{"compound": "GST", "space_group": "Cm, No. 8", "system": "ε_[001] = +2%, uniaxial", "method": "LAK", "computed band gap [eV]": 0.00, "measured": "unstrained Ge2Sb2Te5 (amorphous): optical gap 0.7 eV (Tauc gap, r = 2, approximate, Tauc plot)"}
{"compound": "RbInS₂", "space_group": "I-42d, No. 122", "system": "in the unit cell of KInS₂", "method": "DFT (PBEsol)", "computed band gap [eV]": 2.08}
{"compound": "In₂GaAlN₄", "space_group": "Pm, No. 6", "method": "DFT (PBEsol)", "computed band gap [eV]": 0.51}
{"compound": "berlinite aluminum phosphate", "system": "20 GPa", "method": "RPBE", "computed band gap [eV]": 6.38, "measured": "AlPO4 (phase not stated) at ambient pressure: optical gap 8.1 eV"}
{"compound": "BiSbS₂I₂", "space_group": "Pmn2₁, No. 31", "system": "ε_[100] = +1%, uniaxial", "method": "GW (G0W0@PBE)", "computed band gap [eV]": 2.19}
{"compound": "PbZnSSe", "space_group": "P3m1, No. 156", "system": "2 GPa", "method": "HSE06@PBE", "computed band gap [eV]": 1.27}
{"compound": "GaAlAsSb", "space_group": "P3m1", "method": "DFT (LDA)", "computed band gap [eV]": 0.28}
{"compound": "KAgTe", "space_group": "P4/nmm, No. 129", "method": "HSE03", "computed band gap [eV]": 1.44}
{"compound": "PbCdSSe", "space_group": "Pmm2", "method": "DFT (LDA)", "computed band gap [eV]": 0.00}
{"compound": "SrTi2GeO6", "space_group": "P4/mmm", "method": "B3LYP", "computed band gap [eV]": 3.69}
{"compound": "SnGe₃Si₂N₈", "space_group": "Pm, No. 6", "system": "+3.6% (001) biaxial strain", "method": "HSE06@PBE", "computed band gap [eV]": 3.20}
{"compound": "cadmium pyroborate", "space_group": "P-1, No. 2", "system": "(010) in-plane biaxial strain of +1.5%, no out-of-plane cell relaxation", "method": "DFT (PBE)", "computed band gap [eV]": 2.30}